First-principles data

Task: estimate the r2SCAN+rVV10 result for Ba₃Te₂S (P-3m1) (600 K).
Answer: κL 1.6 W/(m·K), κ_lat without phonon-isotope scattering 1.6 W/(m·K), κ_lat (grain size 100 nm) 1.3 W/(m·K), thermal diffusivity α (lattice only) 1.5 mm²/s, volumetric specific heat at constant volume 1.05 MJ/(m³ K) and heat-capacity-weighted mean anharmonic linewidth relative to frequency (%) 4.3

Q: What does HSE06+SOC give for hole transport in chalcopyrite zinc silicon arsenide?
A: The maximum PF/τ at room temperature with a Seebeck coefficient of at least 100 μV/K in magnitude is 7.5 ×10¹⁰ W/(m K² s) and the maximum PF/τ at 600 K with a Seebeck coefficient of at least 100 μV/K in magnitude is 31 ×10¹⁰ W/(m K² s).

Task: estimate the r2SCAN+rVV10 result for rock-salt PbSe (Fm-3m).
Answer: root-mean-square displacement of Pb along one axis at 0 K 0.040 Å and root-mean-square displacement of Se along one axis at 0 K 0.047 Å

Q: What does DFT (r2SCAN) give for CuCrHfS₄ (Imma) (600 K)?
A: The lattice thermal conductivity κL of an individual 100 nm crystallite along the a axis is 2.2 W/(m·K), the lattice thermal conductivity along the b axis within a single 100 nm grain is 2.3 W/(m·K) and the κL along c in a single 100 nm grain is 1.5 W/(m·K).

Q: What does DFT (r2SCAN) give for CaBiO₃ (R3)?
A: The centroid of the Ca-projected phonon DOS is 221 cm^-1, the centroid of the Bi-projected phonon DOS is 128 cm^-1 and the centroid of the O-projected phonon DOS is 361 cm^-1.

Q: What does HSE06+SOC give for hole transport in La₃PdGa₅O₁₄ (P321) (remark: The holes are so heavy that they may hop rather than move in bands, which the calculation assumes)?
A: The Seebeck coefficient (1e+18 cm⁻³ doping, 300 K) is 726 μV/K, the Seebeck coefficient (1e+19 cm⁻³ doping, 300 K) is 527 μV/K, the Seebeck coefficient (1e+20 cm⁻³ doping, 300 K) is 331 μV/K and the Seebeck coefficient (1e+21 cm⁻³ doping, 300 K) is 151 μV/K.

Task: estimate the r2SCAN+rVV10 result for SrCr₄Se₈ (R-3m) (300 K) (remark: metallic, and in good metals electrons carry most of the heat; the lattice part leaves out scattering by electrons, so may be too high).
Answer: κL 2.6 W/(m·K), κ_lat without phonon-isotope scattering 2.6 W/(m·K), κ_lat (grain size 100 nm) 1.8 W/(m·K), thermal diffusivity α (lattice only) 1.6 mm²/s, volumetric specific heat at constant volume 1.58 MJ/(m³ K) and heat-capacity-weighted mean anharmonic linewidth relative to frequency (%) 1.8

Q: What does r2SCAN+rVV10 give for OsO3F2 (P21/c)?
A: The centroid of the Os-projected phonon DOS is 206 cm^-1, the centroid of the O-projected phonon DOS is 506 cm^-1 and the centroid of the F-projected phonon DOS is 330 cm^-1.